Computed values

A neutral O vacancy (next to 1 Al, 1 Ga and 2 Mg) in Mg2Ga3AlO8 in C2/m (28-atom cell, from the pure elements) was studied in revTPSS (remark: doubtful: it includes the strain energy of another functional's geometry), where its ΔEf equals 5.0 eV. Neutral V_Co in RuCo2CuAl4 intermetallic in R-3m, No. 166 (32-atom cell, from the pure elements) was studied in optPBE-vdW, where its ΔEf equals 0.8 eV. Within DFT-PBEsol, neutral Sn_Ta (site 2 of 2) in Ta3Sn intermetallic in P4/mmm, No. 123 (32-atom cell, Ta-rich) is found to have a ΔEf of 0.7 eV. Within DFT-r2SCAN, neutral V_Ga in ScTi2Ga4 intermetallic in I4/mmm, No. 139 (28-atom cell, from the pure elements) is found to have a ΔEf of 2.3 eV. Neutral H_i in Y2SnC (yttrium tin carbide) in R-3m, No. 166 (28-atom cell, from the pure elements) was studied in r2SCAN+SOC (remark: doubtful: it includes the strain energy of another functional's geometry), where its ΔEf equals -0.2 eV. Within DFT-PBEsol, a neutral Zn-on-Cd antisite in MgCdZn2O4 in I-4 (32-atom cell, from the pure elements) is found to have a ΔEf of -0.8 eV. Within PET-OMat-S (machine-learned potential), neutral Ta_Mo in Ta3Mo intermetallic in I4/mmm, No. 139 (32-atom cell, Mo-rich) is found to have a ΔEf of 0.3 eV. Within PET-OMat-S (machine-learned potential), neutral V_Co in Nb4CoAs (niobium cobalt arsenide) in P4/mcc, No. 124 (24-atom cell, from the pure elements) is found to have a ΔEf of 2.4 eV. Neutral H_i in Pd3AgCu2 intermetallic in P4/mmm, No. 123 (24-atom cell, from the pure elements) was studied in optB86b-vdW (remark: doubtful: it includes the strain energy of another functional's geometry), where its ΔEf equals -0.1 eV. A neutral Sb vacancy (next to 10 Ti) in Ti10PdSb5 in C2 (32-atom cell, from the pure elements) was studied in DFT-HSE06 (remark: doubtful: it includes the strain energy of another functional's geometry), where its ΔEf equals 4.6 eV. A neutral Y vacancy in YB in Cmcm (36-atom cell, B-rich) was studied in DFT (LDA) (remark: doubtful: it includes the strain energy of another functional's geometry), where its ΔEf equals 2.4 eV. Within DFT-HSE06, a neutral Ge vacancy (3-fold site) in Y3Pt4Ge4 in C2/m (33-atom cell, from the pure elements) (remark: doubtful: it includes the strain energy of another functional's geometry) is found to have a ΔEf of 2.4 eV. Within MACE-MPA-0 (machine-learned potential), neutral V_Cu in CaRhCu4 intermetallic in F-43m, No. 216 (24-atom cell, from the pure elements) is found to have a ΔEf of 0.8 eV. Within DFT-HSE06, neutral Cr_Mn (site 1 of 3) in Mn4CrO8 (manganese chromium oxide) in C2/m, No. 12 (26-atom cell, from the pure elements) (remark: not the ground state; doubtful: it includes the strain energy of another functional's geometry) is found to have a ΔEf of -1.3 eV. Within DFT (LDA), neutral V_Fe in Sc4FeRh3 intermetallic in I4/mmm, No. 139 (32-atom cell, from the pure elements) (remark: doubtful: it includes the strain energy of another functional's geometry) is found to have a ΔEf of 0.6 eV. Neutral V_In in ordered In0.8Ga0.2As in I-4, No. 82 (40-atom cell, from the pure elements) was studied in vdW-DF-cx (remark: doubtful: it includes the strain energy of another functional's geometry), where its ΔEf equals 3.0 eV. Neutral V_Ti in Ti4MnSe8 (titanium manganese selenide) in I-4m2, No. 119 (26-atom cell, from the pure elements) was studied in PET-OMat-S (machine-learned potential), where its ΔEf equals 3.2 eV. A neutral H interstitial in BiRu3O6 in R3 (30-atom cell, from the pure elements) was studied in MACE-MPA-0 (machine-learned potential) (remark: doubtful: it relaxed to a cell whose proportions differ from the given one's by over 8%), where its ΔEf equals 0.6 eV. A neutral Ti-on-Hf antisite in HfTiNi2Cu2In2 in P-4m2 (32-atom cell, from the pure elements) was studied in PET-OMat-S (machine-learned potential), where its ΔEf equals 0.2 eV. Within DFT-r2SCAN, neutral V_Zn in Ba3Mg4Zn4 intermetallic in I-42m, No. 121 (33-atom cell, from the pure elements) is found to have a ΔEf of 0.4 eV. Neutral V_Mo in HfMoN (hafnium molybdenum nitride) in P3m1, No. 156 (27-atom cell, from the pure elements) was studied in DFT (LDA) (remark: doubtful: it includes the strain energy of another functional's geometry), where its ΔEf equals 2.5 eV. Within DFT-HSE06, a neutral B vacancy (site 1 of 2) in Ta4B3Sn in P63/mmc (48-atom cell, from the pure elements) (remark: doubtful: it includes the strain energy of another functional's geometry) is found to have a ΔEf of 1.9 eV. A neutral Ir vacancy in Ir2RhAl3 in P4/mmm (24-atom cell, from the pure elements) was studied in DFT-HSE06 (remark: doubtful: it includes the strain energy of another functional's geometry), where its ΔEf equals 2.3 eV. Within SevenNet-0 (machine-learned potential), a neutral S vacancy (next to 1 Au and 3 Cr) in AuCr4GaS8 in F-43m (28-atom cell, from the pure elements) (remark: not the ground state) is found to have a ΔEf of 1.8 eV. Neutral Na_i in Na2LiIrCl6 (sodium lithium iridium chloride) in R3, No. 146 (40-atom cell, from the pure elements) was studied in PET-OMat-S (machine-learned potential), where its ΔEf equals -1.5 eV. Within MACE-MPA-0 (machine-learned potential), neutral V_P (next to 3 Hf and 6 Rh) in HfRhP (hafnium rhodium phosphide) in P31m, No. 157 (27-atom cell, from the pure elements) is found to have a ΔEf of 1.3 eV. Neutral V_P in KPO2F2 in Pnma, No. 62 (24-atom cell, from the pure elements) was studied in DFT-r2SCAN, where its ΔEf equals 10.7 eV. Within DFT (LDA), neutral La_i in La2ScRh4P3 (lanthanum scandium rhodium phosphide) in P-4m2, No. 115 (30-atom cell, from the pure elements) (remark: doubtful: it includes the strain energy of another functional's geometry) is found to have a ΔEf of 3.1 eV. Neutral V_Mg (site 3 of 3) in CaMg5Se6 (calcium magnesium selenide) in C2/m, No. 12 (36-atom cell, from the pure elements) was studied in DFT (LDA) (remark: doubtful: it includes the strain energy of another functional's geometry), where its ΔEf equals 4.7 eV. A neutral Cd interstitial in Cd6S2Se3Te in Pm (24-atom cell, from the pure elements) was studied in SCAN (remark: doubtful: it includes the strain energy of another functional's geometry), where its ΔEf equals 2.5 eV. Neutral V_Hf (next to 6 Te) in HfZrSe2Te2 in P3m1, No. 156 (48-atom cell, from the pure elements) was studied in optB86b-vdW (remark: doubtful: it includes the strain energy of another functional's geometry), where its ΔEf equals 4.3 eV. Within DFT-r2SCAN, neutral Mg_i in MgCu6Si2 (magnesium copper silicide) in P4/mmm, No. 123 (36-atom cell, from the pure elements) is found to have a ΔEf of 0.5 eV.